First-principles data

Calculations on Ti5In4Al (space group P4/mmm) with r2SCAN yield a mean Bader charge on titanium atoms of 0.83 e, a mean Bader charge on indium atoms of -0.84 e and a mean Bader charge on aluminum atoms of -0.80 e.
Calculations on monoclinic Ni8Ir2Zn (space group C2/m) with r2SCAN yield a mean Bader charge on nickel atoms of 0.06 e, a mean Bader charge on iridium atoms of -0.40 e and a mean Bader charge on zinc atoms of 0.30 e.
Calculations on orthorhombic Pd3AuSn2 (space group Pmc2_1) with r2SCAN yield a mean Bader charge on palladium atoms of -0.37 e, a mean Bader charge on gold atoms of -0.42 e and a mean Bader charge on tin atoms of 0.77 e.
Calculations on rhombohedral YRhGe2 (space group R-3m) with r2SCAN yield a mean Bader charge on yttrium atoms of 1.69 e, a mean Bader charge on rhodium atoms of -0.85 e and a mean Bader charge on germanium atoms of -0.42 e.
With r²SCAN+U, we obtain for monoclinic CaCoO3 (space group C2/c) a mean Bader charge on calcium atoms of 1.62 e, a mean Bader charge on cobalt atoms of 1.74 e and a mean Bader charge on oxygen atoms of -1.12 e.
With r²SCAN+rVV10, we obtain for Rb5Nb2S4Cl9 (space group Immm) a mean Bader charge on rubidium atoms of 0.86 e, a mean Bader charge on niobium atoms of 1.90 e, a mean Bader charge on sulfur atoms of -0.40 e and a mean Bader charge on chlorine atoms of -0.73 e.
With r2SCAN, we obtain for tetragonal ZrMn2Ge2 (space group I4/mmm) a mean Bader charge on zirconium atoms of 1.55 e, a mean Bader charge on manganese atoms of 0.28 e and a mean Bader charge on germanium atoms of -1.05 e.
Calculations on monoclinic C8H20N4P2S2 (space group P2_1/c) with r²SCAN+rVV10 yield a mean Bader charge on carbon atoms of -0.23 e, a mean Bader charge on hydrogen atoms of 0.10 e, a mean Bader charge on phosphorus atoms of 2.89 e, a mean Bader charge on nitrogen atoms of -0.96 e and a mean Bader charge on sulfur atoms of -1.11 e.
Calculations on monoclinic SrPdAu (space group C2/m) with r2SCAN yield a mean Bader charge on strontium atoms of 1.42 e, a mean Bader charge on palladium atoms of -0.64 e and a mean Bader charge on gold atoms of -0.77 e.
With r2SCAN, we obtain for orthorhombic Ce2CoTiS5 (space group Cmc2_1) a mean Bader charge on cerium atoms of 1.86 e, a mean Bader charge on cobalt atoms of 0.64 e, a mean Bader charge on titanium atoms of 1.64 e and a mean Bader charge on sulfur atoms of -1.20 e.
With r2SCAN, we obtain for rhombohedral Ag6HgF8 (space group R-3) a mean Bader charge on silver atoms of 0.74 e, a mean Bader charge on mercury atoms of 1.32 e and a mean Bader charge on fluorine atoms of -0.72 e.
With r²SCAN+rVV10, we obtain for triclinic C16H10F10KNO (space group P-1) a mean Bader charge on potassium atoms of 0.89 e, a mean Bader charge on carbon atoms of 0.50 e, a mean Bader charge on oxygen atoms of -1.14 e, a mean Bader charge on nitrogen atoms of -1.29 e, a mean Bader charge on hydrogen atoms of 0.02 e and a mean Bader charge on fluorine atoms of -0.67 e.
With r2SCAN, we obtain for cubic RhCuZnIn (space group F-43m) a mean Bader charge on rhodium atoms of -0.81 e, a mean Bader charge on copper atoms of -0.04 e, a mean Bader charge on zinc atoms of 0.33 e and a mean Bader charge on indium atoms of 0.52 e.
With r2SCAN, we obtain for tetragonal NiRhCu6 (space group P4/mmm) a mean Bader charge on nickel atoms of -0.07 e, a mean Bader charge on rhodium atoms of -0.39 e and a mean Bader charge on copper atoms of 0.08 e.
With r2SCAN, we obtain for tetragonal KNaLaTaO5 (space group P4/nmm) a mean Bader charge on potassium atoms of 0.86 e, a mean Bader charge on sodium atoms of 0.87 e, a mean Bader charge on lanthanum atoms of 2.18 e, a mean Bader charge on tantalum atoms of 2.82 e and a mean Bader charge on oxygen atoms of -1.35 e.
With r2SCAN, we obtain for BaSrMgTaO6 (space group F-43m) a mean Bader charge on barium atoms of 1.58 e, a mean Bader charge on strontium atoms of 1.65 e, a mean Bader charge on magnesium atoms of 1.76 e, a mean Bader charge on tantalum atoms of 2.97 e and a mean Bader charge on oxygen atoms of -1.33 e.
Calculations on monoclinic Sn2SeS (space group P2_1/m) with r²SCAN+rVV10 yield a mean Bader charge on tin atoms of 0.94 e, a mean Bader charge on selenium atoms of -0.88 e and a mean Bader charge on sulfur atoms of -1.01 e.
With r2SCAN, we obtain for Ca4ScNb3N8 (space group R-3m) a mean Bader charge on calcium atoms of 1.39 e, a mean Bader charge on scandium atoms of 1.87 e, a mean Bader charge on niobium atoms of 2.25 e and a mean Bader charge on nitrogen atoms of -1.77 e.
Calculations on tetragonal YScSb (space group P4/nmm) with r2SCAN yield a mean Bader charge on yttrium atoms of 1.46 e and a mean Bader charge on antimony atoms of -2.25 e.
With r2SCAN, we obtain for YPtCuSi2 (space group P4/nmm) a mean Bader charge on yttrium atoms of 1.78 e, a mean Bader charge on platinum atoms of -2.40 e, a mean Bader charge on copper atoms of -0.38 e and a mean Bader charge on silicon atoms of 0.50 e.
Calculations on tetragonal Pb2HfO6 (space group P4_2/mnm) with r2SCAN yield a mean Bader charge on lead atoms of 2.22 e, a mean Bader charge on hafnium atoms of 2.76 e and a mean Bader charge on oxygen atoms of -1.20 e.
With r2SCAN, we obtain for URh3B (space group Pm-3m) a mean Bader charge on uranium atoms of 1.63 e, a mean Bader charge on rhodium atoms of -0.53 e and a mean Bader charge on boron atoms of -0.04 e.
Calculations on SrLu2O4 (space group Fd-3m) with r2SCAN yield a mean Bader charge on strontium atoms of 1.59 e, a mean Bader charge on lutetium atoms of 2.16 e and a mean Bader charge on oxygen atoms of -1.48 e.
Calculations on rhombohedral La4Zn3Sn (space group R-3m) with r2SCAN yield a mean Bader charge on lanthanum atoms of 1.18 e, a mean Bader charge on zinc atoms of -1.03 e and a mean Bader charge on tin atoms of -1.60 e.